Computed values

fluorinated MgO(111), with 13.1 F per nm², reaction MgCl2* → Mg vacancy + MgCl2(g) at a top Mg atom (originally bonded to 3 O and 3 F), periodic surface cell, 1.22 nm² in area | RPBE//r²SCAN+rVV10 (remark: not checked against measurements; a state may be metastable) | energy change on desorption of the etch product 2.77 eV
amorphous In-Ga-Zn-O (In:Ga:Zn = 2:1:2), O atom (neighbours Ga at 1.98 Å (which has 5 O), Zn at 2.00 Å (4 O), In at 2.10 Å (5 O), Zn at 2.13 Å (5 O)), no defects, quench #6, broadening = 1 eV, energy calibrated to expt. ZnO peak | LAK with a full core hole on r²SCAN geometries (remark: not checked against measurements; a learned potential made the glass) | O K-edge absorption cross section at the 1st of 3 peaks 1.07 Mb | O K-edge absorption cross section at the 2nd of 3 peaks 0.62 Mb | O K-edge XAS peak height (absolute cross section, 3rd of 3 peaks) 0.38 Mb
otherwise clean Ge(001)-(2×1) surface, reaction SiHCl2* → SiHCl* + Cl* (decomposition of an adsorbed fragment; the group's Cl moves to a surface Ge atom that is three or more bonds from its site, and its Si atom bonds to a surface Ge atom that is two bonds from its site) at the two atoms of one dimer (Ge-SiHCl2 and Ge-H), slab model with a 2.56 nm² lateral cell | transition-state theory on r²SCAN+rVV10 (remark: this method missed its lab check on barriers; a state with two lone dangling bonds may have a lower, spin-polarized form; the reference surface relaxed to a lower form) | log10[k(300 °C)/s⁻¹] 2.3 | log10[k(400 °C)/s⁻¹] 3.9 | log10[k(500 °C)/s⁻¹] 5.1
SiO2 on Si(110), O atom (bonded to 2 Si at 1.62 to 1.64 Å with an angle of 135°; 3.7 Å from the defect's centre; 0.2 Å into the amorphous SiO2 from the interface) at interstitial H (charge +1; 1.7 Å into the Si from the interface) in a stack | PBEsol ΔSCF on HSE06 geometries (remark: atoms' shifts narrowly missed their lab check; one small model of the interface) | O 1s BE shift vs. the same atom without the defect 0.53 eV | O 1s initial-state shift referenced to the same atom without the defect 0.54 eV | final-state contribution to the O 1s core-level shift relative to the same atom without the defect -0.01 eV
clean GaN(10-10), ordered monolayer of the thiol C10H5F17S (R-SH → RS* + H*, R = 1H,1H,2H,2H-perfluorodecyl, H* on a surface anion) | optB88-vdW on rev-vdW-DF2 geometries (remark: not checked against measurements; a small difference, which magnifies errors) | energy change per molecule added on taking the packing density from 2.03 to 2.43 per nm² (negative if energy is released) -3.7 eV | energy change per molecule added on taking the packing density from 2.43 to 3.04 per nm² (negative if energy is released) -4.0 eV
2H-WSe2 [P63/mmc], P on Se's site next to Ta on W's site, 2H polytype, at the measured lattice, charge 0, Cs symmetry | RPBE | average distance between the defect P atom and 2 neighboring W atoms 2.390 Å
a-Ga-Zn-O (cation ratio Ga:Zn = 1:1), O atom (bonded to 2 Ga and 1 Zn; 2.86 Å from the defect) at an O vacancy holding one H (charge -1; as H on metal; the missing O was bonded to 2 Ga and 1 Zn; nearest metals Ga at 1.2 Å, Ga at 1.8 Å, Zn at 2.1 Å, Ga at 3.4 Å and Ga at 3.7 Å) | DFT-r2SCAN (remark: not checked against measurements; a learned potential made the glass; metals trap two of the electrons; without the cell's charged background, about 0.2 eV higher per unit of positive charge; with the core hole its sign may differ) | initial-state O 1s core-level binding energy shift relative to the O average in the defect-free film 0.07 eV | defect-induced initial-state shift in the O 1s binding energy of the same atom -0.12 eV
amorphous Al2O3 with 7.2 OH per nm², reaction O-H* + InMe3 → O-InMe2* + CH4 (first ligand exchange), 1.11 nm² cell | transition-state theory on RPBE//r²SCAN+rVV10 (remark: r2SCAN+rVV10 missed its lab check on barriers; one patch of a glass that a learned potential made) | log₁₀ of the rate of crossing the barrier from the gas, per free site, in s⁻¹, at p = 1 Torr and T = 400 °C -3.6
amorphous TeO2, reaction Te-O + H2O → Te-OH + H-O of one molecule with one Te-O bond, at one 2.13 Å bond picked for a low transition state, with the attacked Te bonded to 4 O, and the leaving O to 2 Te at an angle of 112° to the bond | r²SCAN+rVV10 (remark: barely checked against measurements; a learned potential made the glass; other bonds change too; probably about 0.2 eV too low, to judge by coupled cluster on molecules; includes the molecule's move from another atom, where it may react more easily; a higher saddle may lie on the way) | barrier height from the molecule's lowest-energy configuration adjacent to the bond 0.66 eV
4H-CSi [P63mc], pair made of Sc substituting for Si and a Si antisite on the C site, 4H, q = +4, Cs symmetry | RPBE at r²SCAN's lattice (remark: further local modes may be missing) | average distance between the defect Si atom and 3 neighboring C atoms 1.858 Å
the gas-phase abstraction Rh(MeCp)(chd) + Cl → Rh(cyclo[CH2CHCHCHCHCH])(MeCp) + HCl, chd: 1,3-cyclohexadiene | ωB97X-D3(BJ) | q_Rh (Hirshfeld, product 1) 0.30 e | length of the newly formed Cl–H bond in the second product 1.28 Å | Cl–H Mayer bond order in the second product (new bond) 0.99 | Hirshfeld atomic charge of Cl in the second reaction product -0.13 e
surface reaction Si3H8* → SiH3SiH2SiH2* + H* on silicon-terminated CoSi2(111) precovered with 1.8 PF3/nm², slab area 1.12 × 10⁻¹⁴ cm² per cell | RPBE//rev-vdW-DF2 (remark: the clean surface's value is doubtful; it binds differently on the clean surface) | ΔETS relative to the clean surface (gas-phase reference for both) 0.35 eV
amorphous Ga-Zn oxide (Ga:Zn = 1:5), O atom (bonded to 1 Ga and 2 Zn; 2.81 Å from the defect) at an O vacancy holding one H (charge +1; as H on metal; the missing O was bonded to 4 Zn; nearest metals Zn at 1.8 Å, Zn at 1.9 Å, Zn at 2.6 Å, Zn at 2.7 Å and Zn at 3.1 Å) | DFT-r2SCAN (remark: not checked against measurements; a learned potential made the glass; without the cell's charged background, about 0.2 eV higher per unit of positive charge; with the core hole its sign may differ) | initial-state O 1s core-level binding energy shift relative to the O average in the defect-free film -0.18 eV | defect-induced initial-state shift in the O 1s binding energy of the same atom 0.07 eV
w-AlN, pair made of B substituting for Al and Y substituting for Al, charge-state-specific ground-state geometry | DFT-r2SCAN (remark: not checked against measurements) | (0/-) defect level above the top of the valence band 4.84 eV | shift per unit pressure of the (0/-1) defect level measured from the valence band edge, ET − EV 18 meV/GPa | pressure coefficient of EC − ε(0/-1) 24 meV/GPa
amorphous In-Ga-Zn oxide (In:Ga:Zn = 3:1:2), O atom (neighbours Ga at 1.92 Å (which has 5 O), Zn at 2.07 Å (4 O), In at 2.12 Å (4 O), Zn at 2.25 Å (5 O); 3.31 Å from the defect) at an O vacancy (charge 0; the missing O was bonded to 3 In; nearest metals In at 1.9 Å, In at 1.9 Å, In at 2.3 Å, Zn at 3.5 Å and Zn at 3.5 Å), 1 eV broadening, energy scale calibrated to ZnO's measured peak | r²SCAN with half a core hole (remark: such values missed their lab check; a learned potential made the glass) | O K-edge onset energy (σ = 0.25 Mb) 531.06 eV | O K-edge absorption centroid position in the 528–548 eV window 538.39 eV | O K-edge XAS peak position (1st of 4 peaks) 531.6 eV | photon energy of O K-edge absorption peak 2 of 4 535.2 eV | photon energy at the 3rd of 4 O K-edge absorption maxima 539.7 eV | energy of the 4th of 4 peaks in the oxygen K-edge X-ray absorption spectrum 546.4 eV
monoclinic HfO2, pair made of W substituting for Hf and a vacant O site, charge 0, spin 1, on the O site with 4 Hf at a mean 2.20 Å, about C1 symmetry, nucleus: Hf with 6 O at 2.01 to 2.27 Å, 3.32 Å from the atom with the most spin | PBEsol on HSE06 geometries | Voronoi atomic spin population ρ -0.004 electrons
SiH3CH3 adsorbed on Si-terminated MnP-type RhSi(011) (axes b < a < c) precovered with 4.4 CH2CHCH2 per nm², 1.58 nm² cell | r²SCAN+rVV10//rev-vdW-DF2 (remark: the same calculation in rev-vdW-DF2 missed its lab check on clean surfaces) | ΔE_ads (negative for stable adsorption) -0.30 eV
gaseous Cu(acac)(NMe3), name: (acetylacetonato)(trimethylamine)copper | G0W0@ωB97X-D3(BJ)//ωB97X-D3(BJ) (remark: not checked against measurements) | ionisation energy of occupied level 25, counted from the highest, degenerate levels grouped 21.8 eV | ionisation energy of occupied level 26, counted from the highest, degenerate levels grouped 23.4 eV | ionisation energy of occupied level 27, counted from the highest, degenerate levels grouped 23.8 eV | ionisation energy of occupied level 28, counted from the highest, degenerate levels grouped 29.5 eV | ionisation energy of occupied level 29, counted from the highest, degenerate levels grouped 30.5 eV
low-cristobalite SiO2(101) carrying 4.9 single (Q³) SiOH groups per 100 Å², reaction OH* + phenol → OPh* + H2O (surface group's replacement), simulation box cross-sectional area: 1.63 nm2 | r²SCAN+rVV10 (remark: not checked against measurements) | adsorption energy prior to reaction (negative values indicate binding) -0.96 eV | E(separated products) − E(separated reactants) -0.04 eV | reaction energy from separated reactants to separated products at the most favorable site found -0.15 eV | energy of the adsorbed products relative to the separated reactants, prior to desorption -0.46 eV | volatile by-product desorption energy 0.42 eV
interstitial O in amorphous In-Ga-Zn oxide (In:Ga:Zn = 1:1:2), at a site where it rests at charge 0 as a peroxide ion, with O bonded to In at 2.17 Å, Zn at 2.25 Å, In at 2.31 Å, and O bonded to Zn at 1.95 Å, In at 2.12 Å | DD-PBE0 (remark: a learned potential made the glass; not checked against measurements, and a related check on crystals missed; a single hole may be bound too weakly; one site in one model) | effective correlation energy U -0.70 eV
amorphous In-Ga-Zn oxide (In:Ga:Zn = 2:3:1), random O atom, defect-free | r²SCAN with half a core hole (remark: such values missed their lab check; a learned potential made the glass) | ⟨E_onset⟩ of the O K edge (mean of 64 sites, σ_abs = 0.25 Mb, broadening 1 eV, aligned to exp. ZnO peak) 532.25 eV | minimum O K-edge absorption onset over 64 sites (cross-section threshold 0.25 Mb, 1 eV broadening, calibrated to the measured ZnO peak) 530.44 eV | maximum O K-edge absorption onset over 64 sites (cross-section threshold 0.25 Mb, 1 eV broadening, calibrated to the measured ZnO peak) 533.61 eV | 1σ(E_onset) for O K-edge absorption over 64 sites 0.57 eV | O K-edge XANES onset at 0.25 Mb (mean of the 7 sites with 2 Ga and 1 Zn nearest neighbours, broadened by 1 eV, energy scale aligned to the measured ZnO peak) 532.59 eV | O K-edge XANES onset at 0.25 Mb (mean of the 3 sites with 2 Ga and 2 Zn nearest neighbours, broadened by 1 eV, energy scale aligned to the measured ZnO peak) 532.85 eV
CH3CH2OH adsorbed on Mo(110) precovered with 2.9 (CH3)3CN per nm², 1.75 nm² cell | rev-vdW-DF2 | minimum bond length from adsorbed-species oxygen to surface molybdenum 2.33 Å | longest C-H bond length in the adsorbate 1.11 Å | C-C bond length of the adsorbed species 1.51 Å | r(C–O) within the adsorbate 1.45 Å | r(O–H) within the adsorbate 0.99 Å
gaseous TeMe(NiPr2), name: (diisopropylamido)(methyl)tellurium | ωB97M-V without VV10//ωB97X-D3(BJ) | dipole moment 0.80 D
gas-phase dissociation Te(NH2)(NEt2)⁻ → Te(NH2)⁻ + NEt2 | ωB97M-V//ωB97X-D3(BJ) (remark: not checked against measurements) | dissociation energy at 0 K 0.55 eV